First-principles data

Formula  Functional  Remark  Energy change of the surface reaction, each species adsorbed on its own [eV]
the reaction CCHCCHC* → CHCCHC* + C* on Ru(10-11)  RPBE//rev-vdW-DF2  not checked against measurements  -0.72
Al(CH$_3$)$_2$* + MoO$_2$Cl$_2$* → Al(CH$_3$)$_2$Cl* + MoO$_2$Cl* on Mo(110)  RPBE//rev-vdW-DF2  this method puts whole depositions too far uphill  0.04